1. BaSrSnSe4 in Ama2, orthorhombic, (110) facet, Se-terminated, with Se and Se beneath, from the bulk band edges: HSE06 ionization energy 6.5 eV
2. Cs3(B12H12)Br in R-3m, rhombohedral, (10-11) facet, terminated by a half-occupied layer of Cs2Br, with H beneath, from the bulk band edges: r²SCAN electron affinity χ 0.4 eV
3. alumotantite (AlTaO4), tungsten substituting for tantalum (W(Ta)): r²SCAN with HSE06 band edges no. of unpaired e⁻ (charge +1) 0.00, no. of unpaired e⁻ (charge 0) 1, no. of unpaired e⁻ (charge -1) 2, no. of unpaired e⁻ (charge -2) 3
4. T′-Nd2CuO4 in I4/mmm, (101) surface, ending in CuO over O: r²SCAN vacuum work function 5.5 eV
5. orthorhombic perovskite KCaF3, lanthanum substituting for calcium (La(Ca)): r²SCAN with HSE06 band edges emission FWHM at 300 K for hole capture in charge state 0 0.78 eV
6. MoTe0.515Se1.485 in R3m, rhombohedral, random solid solution: r²SCAN+rVV10 cell volume per atom 22 A^3/atom
7. ordered Mg0.75Zn0.25O in Pmmm, orthorhombic, (001) facet, terminated by a half-occupied layer of ZnO, with MgO beneath, from the bulk band edges: HSE06 electron affinity χ 1.5 eV
8. half-Heusler ScNiSb in F-43m, cubic, missing antimony atom (V(Sb)): r²SCAN with HSE06 band edges no. of unpaired e⁻ (charge +1) 0.00, no. of unpaired e⁻ (charge 0) 1
9. CuMg2AlSe4 in I-42m, tetragonal, beryllium substituting for aluminum (Be(Al)): r²SCAN with HSE06 band edges acceptor ionization energy (0/-1) 0.91 eV, (0/-1) acceptor level below the conduction band 1.81 eV
10. K2TeO3 in P-3, trigonal, oxygen self-interstitial (O(i)): DD-RSH-CAM (remark: further charges may be stable) acceptor ionization energy (0/-1) 4.75 eV, (0/-1) acceptor level below the conduction band 2.05 eV, (-1/-2) double acceptor level above the valence band 4.85 eV, (-1/-2) double acceptor level below the conduction band 1.95 eV
11. BaLaBi2S6 in P2_1/c, monoclinic, (001) facet, terminated by Bi (out of BiS), with S, S (out of BiS), Ba, S, LaS, S, Bi, S, S, Bi, S, LaS, S, Ba and BiS beneath: r²SCAN+rVV10 surface formation energy 0.8 J/m2
12. beta-FeSO4: r²SCAN+U dNN(S–O) 1.47 angstrom, dNN(Fe–O) 2.02 angstrom
13. SnS2 in Fd-3m, Sn vacancy, in the growth that favours it most: r²SCAN with HSE06 band edges defect formation energy at mid-gap 2.18 eV
14. ferroelectric orthorhombic ZrO2, ruthenium in an interstitial position (Ru(i)): r²SCAN with HSE06 band edges (remark: further charges may be stable) (+4/+3) transition level above the valence band 1.14 eV, (+4/+3) transition level below the conduction band 4.36 eV, (0/-2) transition level above the valence band 4.44 eV, (0/-2) transition level below the conduction band 1.05 eV
15. ordered Cd0.5Zn0.5Se in I-42d, tetragonal, selenium self-interstitial (Se(i)): r²SCAN+rVV10 with HSE06 band edges no. of unpaired e⁻ (charge +2) 0.00, no. of unpaired e⁻ (charge +1) 1, no. of unpaired e⁻ (charge 0) 0.00
16. Mg2ZnP2 in P3m1, trigonal: r²SCAN with HSE06 band edges p-type pinning level above the valence band edge -0.12 eV, n-type doping limit (E_CBM − EF) 0.40 eV